{"formula": "lithium rubidium molybdate (RbLiMoO4)", "sg": "Cc", "xc": "r²SCAN shifted to the HSE06 gap", "energy at which direct absorption first reaches 1 per micrometre [eV]": 6.16, "computed E_onset − Eg [eV]": 0.02, "energy at which direct absorption first reaches 10 per micrometre [eV]": 6.19, "coefficient of direct absorption for 589 nm light [per μm]": 0.00, "ideal solar cell efficiency for a 0.5 μm thick absorber with direct absorption only [%]": 0.0}